First-principles data

Mn4GaAlN2 in P-6m2, no. 187, in the Ti4GaAlN2 lattice | DFT-HSE06 | calculated bandgap energy 0.00 eV
SnPb2O4 in Pmc2_1, no. 26 | DFT-r2SCAN | calculated bandgap energy 0.78 eV
GeSi9C2 in P3m1, no. 156 | DFT-HSE06 | calculated bandgap energy 0.00 eV
BaHSeI in P63mc, on the lattice of BaHSI | DFT-r2SCAN | calculated bandgap energy 3.68 eV
GaAl3P2As2 in Amm2, no. 38 | DFT-HSE06 | calculated bandgap energy 1.91 eV
SrCaIrGaO6 in Cm, no. 8 | rMS-RPBEl | calculated bandgap energy 0.00 eV
Ta3Cr5 in Cmmm, +3% uniaxial strain along [010] | DFT (LDA) | calculated bandgap energy 0.00 eV
SrAg2SnS4 in I222, no. 23 | N12-SX | calculated bandgap energy 1.17 eV